monoclinic ZrO$_2$ (P2$_1$/c), chlorine substitutional on oxygen paired with a nitrogen substitutional on oxygen (Cl$_\text{O}$–N$_\text{O}$), charge +3, spin 1/2, on the O site with 3 Zr at a mean 2.09 Å and the O site with 3 Zr at a mean 2.09 Å, about C1 symmetry, nucleus: O with 1 N at 1.37 Å and 3 Zr at 2.26 to 2.29 Å, 1.37 Å from the atom with the most spin
functional: hybrid DFT (HSE06)
¹⁷O principal hyperfine coupling constant (smallest in magnitude): 8.57 MHz
¹⁷O principal hyperfine coupling constant (middle by magnitude): 12.3 MHz
oxygen-17 hyperfine interaction tensor eigenvalue farthest from zero: -62.0 MHz
core-polarisation term of the isotropic ¹⁷O HFCC: 18.2 MHz